Computed values

Q: What does r²SCAN give for ScLa2Sb2 in P4/mbm, no. 127?
A: The mean Sc spin magnetic moment including the spin polarization it induces is 0.74 μ_B.

Q: What does r²SCAN give for PdAgZn4 in Cmmm?
A: The V/N is 14 Å³/atom.

Q: What does r2SCAN+rVV10 give for PdSb2F12 in P-1, no. 2?
A: The elastic constant C11 is 27.3 GPa, the elastic constant C12 is 10.8 GPa, the elastic constant C13 is 15.1 GPa, the elastic constant C22 is 63.4 GPa, the elastic constant C23 is 16.7 GPa and the elastic constant C33 is 41.9 GPa.

Task: estimate the r²SCAN result for V4Mo3Cr2 in C2/m.
Answer: mean Bader effective charge Q_B of V 0.53 e, mean Bader effective charge Q_B of Mo -0.60 e and mean Bader effective charge Q_B of Cr -0.16 e